Simulation summary

Within DFT (r2SCAN), Ta5Nb4Pt (space group P4/mmm) is found to have a bare plasma frequency ω_pl of 5.80 eV, a r.m.s. Fermi speed of 4.64 ×10⁵ m/s, a ρλ of 7.36 ×10⁻¹⁶ Ω m², a minimum unscreened plasma frequency of 4.47 eV, an ω_p,max of 6.36 eV and a resistivity–mean free path product along the best axis of 6.08 ×10⁻¹⁶ Ω m².

Nd2Ru3Ge5 (space group Ibam) was studied in DFT (r2SCAN), where its bare plasma frequency ω_pl equals 1.41 eV, its r.m.s. Fermi speed equals 3.31 ×10⁵ m/s, its ρλ equals 88.7 ×10⁻¹⁶ Ω m², its minimum unscreened plasma frequency equals 0.91 eV, its ω_p,max equals 1.85 eV and its resistivity–mean free path product along the best axis equals 58.5 ×10⁻¹⁶ Ω m².

Ba2CuAgAu6 (space group C2/m) was studied in DFT (r2SCAN), where its bare plasma frequency ω_pl equals 2.94 eV, its r.m.s. Fermi speed equals 4.99 ×10⁵ m/s, its ρλ equals 32.0 ×10⁻¹⁶ Ω m², its minimum unscreened plasma frequency equals 2.03 eV, its ω_p,max equals 3.88 eV and its resistivity–mean free path product along the best axis equals 20.5 ×10⁻¹⁶ Ω m².

Within DFT (r2SCAN), TaW2Si6 (space group C222) is found to have a bare plasma frequency ω_pl of 2.94 eV, a r.m.s. Fermi speed of 4.63 ×10⁵ m/s, a ρλ of 27.5 ×10⁻¹⁶ Ω m², a minimum unscreened plasma frequency of 2.20 eV, an ω_p,max of 3.97 eV and a resistivity–mean free path product along the best axis of 14.8 ×10⁻¹⁶ Ω m².

Within DFT (r2SCAN), Pd2InTe (space group P21/c) is found to have a bare plasma frequency ω_pl of 3.09 eV, a r.m.s. Fermi speed of 5.27 ×10⁵ m/s, a ρλ of 28.6 ×10⁻¹⁶ Ω m², a minimum unscreened plasma frequency of 2.47 eV, an ω_p,max of 3.98 eV and a resistivity–mean free path product along the best axis of 18.5 ×10⁻¹⁶ Ω m².

BaAu2Al3 (space group C2/m) was studied in DFT (r2SCAN), where its bare plasma frequency ω_pl equals 4.19 eV, its r.m.s. Fermi speed equals 6.42 ×10⁵ m/s, its ρλ equals 20.0 ×10⁻¹⁶ Ω m², its minimum unscreened plasma frequency equals 2.24 eV, its ω_p,max equals 5.80 eV and its resistivity–mean free path product along the best axis equals 10.9 ×10⁻¹⁶ Ω m².

Na2PaTiS4 (space group P2/m) was studied in DFT (r2SCAN), where its bare plasma frequency ω_pl equals 0.37 eV, its r.m.s. Fermi speed equals 1.86 ×10⁵ m/s, its ρλ equals 715 ×10⁻¹⁶ Ω m², its minimum unscreened plasma frequency equals 0.05 eV, its ω_p,max equals 0.56 eV and its resistivity–mean free path product along the best axis equals 310 ×10⁻¹⁶ Ω m².

Within DFT (r2SCAN), Ti2Au3 (space group P4/nmm) is found to have a bare plasma frequency ω_pl of 2.49 eV, a r.m.s. Fermi speed of 3.09 ×10⁵ m/s, a ρλ of 26.6 ×10⁻¹⁶ Ω m², a minimum unscreened plasma frequency of 1.01 eV, an ω_p,max of 2.97 eV and a resistivity–mean free path product along the best axis of 19.0 ×10⁻¹⁶ Ω m².

Within DFT (r2SCAN), YScPt4Ga2 (space group P-6m2) is found to have a bare plasma frequency ω_pl of 4.72 eV, a r.m.s. Fermi speed of 5.57 ×10⁵ m/s, a ρλ of 13.6 ×10⁻¹⁶ Ω m², a minimum unscreened plasma frequency of 3.53 eV, an ω_p,max of 5.21 eV and a resistivity–mean free path product along the best axis of 11.4 ×10⁻¹⁶ Ω m².

Ta3V2W (space group Cmmm) was studied in DFT (r2SCAN), where its bare plasma frequency ω_pl equals 2.95 eV, its r.m.s. Fermi speed equals 2.56 ×10⁵ m/s, its ρλ equals 16.8 ×10⁻¹⁶ Ω m², its minimum unscreened plasma frequency equals 2.57 eV, its ω_p,max equals 3.18 eV and its resistivity–mean free path product along the best axis equals 14.8 ×10⁻¹⁶ Ω m².

Within DFT (r2SCAN), G-phase Ti6Ni16Si7 is found to have a bare plasma frequency ω_pl of 1.86 eV, a r.m.s. Fermi speed of 1.67 ×10⁵ m/s and a ρλ of 26.0 ×10⁻¹⁶ Ω m².

Within DFT (r2SCAN), ZrTi3As2 (space group I4mm) is found to have a bare plasma frequency ω_pl of 3.49 eV, a r.m.s. Fermi speed of 3.97 ×10⁵ m/s, a ρλ of 16.6 ×10⁻¹⁶ Ω m², a minimum unscreened plasma frequency of 2.03 eV, an ω_p,max of 4.02 eV and a resistivity–mean free path product along the best axis of 12.7 ×10⁻¹⁶ Ω m².

VRuP2 (space group Pmc21) was studied in DFT (r2SCAN), where its bare plasma frequency ω_pl equals 2.09 eV, its r.m.s. Fermi speed equals 2.31 ×10⁵ m/s, its ρλ equals 28.1 ×10⁻¹⁶ Ω m², its minimum unscreened plasma frequency equals 1.52 eV, its ω_p,max equals 2.56 eV and its resistivity–mean free path product along the best axis equals 21.2 ×10⁻¹⁶ Ω m².

Within DFT (r2SCAN), EuPd3S4 (space group Pm-3n) is found to have a bare plasma frequency ω_pl of 2.08 eV, a r.m.s. Fermi speed of 2.15 ×10⁵ m/s, a ρλ of 32.5 ×10⁻¹⁶ Ω m² and a transport spin polarization of -17 %.

Within DFT (r2SCAN), Ag5Au2Ge (space group Pbam) is found to have a bare plasma frequency ω_pl of 5.83 eV, a r.m.s. Fermi speed of 8.88 ×10⁵ m/s, a ρλ of 13.6 ×10⁻¹⁶ Ω m², a minimum unscreened plasma frequency of 5.53 eV, an ω_p,max of 6.21 eV and a resistivity–mean free path product along the best axis of 12.6 ×10⁻¹⁶ Ω m².

Within DFT (r2SCAN), BaSrZn2In2 (space group P-3m1) is found to have a bare plasma frequency ω_pl of 3.22 eV, a r.m.s. Fermi speed of 5.70 ×10⁵ m/s, a ρλ of 29.1 ×10⁻¹⁶ Ω m², a minimum unscreened plasma frequency of 3.12 eV, an ω_p,max of 3.26 eV and a resistivity–mean free path product along the best axis of 28.8 ×10⁻¹⁶ Ω m².